Simulation summary

crystal	case	method	result
the second transition state in the aqueous oxidation of the Si-Si bond of SiF2-Si on an edge of a ten-atom cage cut from silicon and capped with H, as on a (100) face (a cluster model of silicon) by H2O2 with F⁻	3 further explicit waters, etchant at 1 mol/L, its parts already together, multistep oxidation; at this point: 2 Si-O bonds form, Si-Si breaks, O-O breaks and 3 H transfers	B3LYP-D4/C-PCM	Si–Si distance to the leaving group 2.533 Å; abs(ν_imag) 527 cm^-1; silicon–oxygen separation along the forming bond 1.882 Å; entering group–reaction centre–leaving group angle 72 °
the first intermediate in the aqueous cleavage of the Si-Si bond of SiH2-SiH2 in the ring SiH2(SiH2)5 (a cluster model of amorphous silicon) by F⁻	3 further explicit waters, etchant at 1 mol/L, associative path; at this point: adduct	B3LYP-D4/C-PCM	Si–Si distance to the leaving group 2.348 Å; d(Si–F) of the new bond 1.974 Å; ∠(new ligand–central atom–leaving group) 89 °
second intermediate in the aqueous cleavage of the Si-Si bond of SiHF-Si on an edge of a ten-atom cage cut from silicon and capped with H, as on a (100) face (a cluster model of silicon) by F⁻ with NH4⁺	3 further explicit waters, etchant at 1 mol/L, its parts already together, associative path; at this point: with the bond broken and a new group on the center	B3LYP-D4/C-PCM	Si–Si distance to the leaving group 4.586 Å
third intermediate in the aqueous cleavage of the Si-Si bond of SiH2-SiH2 in the ring SiH2(SiH2)5 (a cluster model of amorphous silicon) by F⁻	3 further explicit waters, etchant at 1 mol/L, associative path; at this point: with the bond broken and a new group on the center	B3LYP-D4/C-PCM	Si–Si distance to the leaving group 4.664 Å
first intermediate in the aqueous cleavage of the Si-Si bond of SiH2(OH)-SiH3 (a cluster model of silicon) by OH⁻ with N(CH3)4⁺	3 further explicit waters, etchant at 1 mol/L, its parts already together, associative path; at this point: adduct	B3LYP-D4/C-PCM	Si–Si distance to the leaving group 2.365 Å
second intermediate in the aqueous cleavage of the Si-Si bond of SiH2(NH2)-SiH3 (a cluster model of silicon-rich nitride) by HF	3 further explicit waters, etchant at 1 mol/L, associative path; at this point: adduct	B3LYP-D4/C-PCM	Si–Si distance to the leaving group 2.430 Å
second intermediate in the aqueous cleavage of the Si-Si bond of SiF-Si at a corner of a ten-atom cage cut from silicon and capped with H, as on a (111) face (a cluster model of silicon) by HF2⁻ with NH4⁺	3 further explicit waters, etchant at 1 mol/L, its parts already together, associative path; at this point: with the bond broken and a new group on the center	B3LYP-D4/C-PCM	Si–Si distance to the leaving group 3.775 Å
the second intermediate in the aqueous oxidation of the Si-Si bond of Si(SiH3)F2-SiH3 (a cluster model of silicon) by HO2⁻	1 further explicit water, etchant at 1 mol/L, multistep oxidation; at this point: with the bond whole	B3LYP-D4/C-PCM	Si–Si distance to the leaving group 2.372 Å